r²SCAN gives ReNaO₂F₂ (Cmcm, No. 63) a formation enthalpy of -2.33 eV atom⁻¹.
r²SCAN+rVV10 predicts that Y₂Cs₃Br₉ (R3̄c, No. 167) has a bandgap pressure coefficient αP of -106 meV/GPa, a calculated dE_g/d ln V of 1.72 eV, a calculated aV (lowest direct gap) of 1.72 eV and a bulk modulus of 16.1 GPa.